Calculated properties

| crystal | symmetry | observed | method | result |
|---|---|---|---|---|
| β-Ag2Te | P21/c | density = 8.41 g/cm³ (α, monoclinic), cohesive energy = 2.82 eV per atom (heats of formation) | DFT-PBE | calculated density 8.10 g cm⁻³; signed distance to the hull of all other phases (positive above) -28 meV atom⁻¹; cohesive energy (E_coh) 2.55 eV/atom; D(E_F) 0.04 per eV per atom |
| Mg2K3PCl4 | R-3m | - | r2SCAN+rVV10 | calculated density 2.06 g cm⁻³; signed distance to the hull of all other phases (positive above) 51 meV atom⁻¹; cohesive energy (E_coh) 3.39 eV/atom |